Formula  Space group  Theory  Result
C36H16N4O2  P-1  r2SCAN+rVV10  energy above the convex hull 182 meV atom⁻¹; energy of cohesion 5.89 eV/atom; density ρ 1.66 g/cm3
Sc5Pt4Ge6  Immm  r²SCAN  scandium 3d density of states at the Fermi energy per eV per scandium atom 0.47; platinum 5d density of states at the Fermi energy per eV per platinum atom 0.14; germanium 4s density of states at the Fermi energy per eV per germanium atom 0.008; germanium 4p density of states at the Fermi energy per eV per germanium atom 0.12
Sn4Rh3MgLa2  #115  r²SCAN  Fermi-level DOS including spin-orbit effects 0.63 per eV per atom
Pt2NiCa2  #71  r²SCAN  distance between the nearest nickel and platinum atoms 2.52 Å; distance between the nearest calcium and platinum atoms 2.96 Å